When orthorhombic AlC2Nb4 (space group Cmcm) is calculated with DFT-r2SCAN, the shear modulus is 114 GPa and the modulus of elasticity is 291 GPa. When gray As is calculated with DFT (LDA), the shear modulus is 42 GPa and the modulus of elasticity is 103 GPa. Measurements on it find a Young's modulus of 39.8 GPa.